DFT results

With a mean-field microkinetic model on rev-vdW-DF2 (worse than guessing on published processes), we obtain for Rh thermal ALD on Rh(211) with Rh(CH2CHCH2)(CO)2 as the precursor and HCOOH as the co-reactant (doses: 10 Pa for 2 s then 100 Pa for 10 s, with 5 s purges) (remark: this model missed its lab check; every site acts as a step edge in the model; the precursor already loosens a ligand as it lands; the model has no sink for the precursor's carbon, so any that stays limits growth; self-limited growth, with solid C favoured) a net number of Rh atoms deposited per unit area per cycle at 200 °C of 0.40 atoms/nm² and a net number of Rh atoms deposited per unit area per cycle at 300 °C of 14 atoms/nm².

With a mean-field microkinetic model on r2SCAN+rVV10//rev-vdW-DF2 (worse than guessing on published processes), we obtain for RhSi on Si-terminated RhSi(011) (MnP prototype, b < a < c) by thermal ALD (pulse order: Rh(acac)3, SiH3Cl) (doses: 10 Pa for 2 s then 100 Pa for 10 s, with 5 s purges, acac: acetylacetonate) (remark: this model missed its lab check; growth from the precursor alone may be false; the model has no sink for the precursor's carbon, so any that stays limits growth; some by-products' volatility is assumed; self-limited growth, with solid SiO2 favoured) a net number of Rh atoms deposited per unit area per cycle at 400 °C of 0.70 atoms/nm² and a net number of Si atoms deposited per unit area per cycle at 400 °C of 0.94 atoms/nm².